Computed values

With PBEsol, we obtain for monoclinic LaLu3N2Se2F2 (Cm) (ε_biax = +1% in the (010) plane) a calculated minimum vertical band gap of 1.731 eV.
Calculations on tetragonal Ga4PAs2Sb (I-4) with PBEsol yield a calculated minimum vertical band gap of 0.393 eV.
Calculations on tetragonal ZnAl2SnAs4 (I-42m) with SCAN yield a calculated minimum vertical band gap of 1.108 eV.
Calculations on GaN (P42/mnm) with HSE06 yield a calculated minimum vertical band gap of 3.231 eV. Experiment gives GaN (wurtzite, P63mc) a band gap of 3.44 eV (300 K).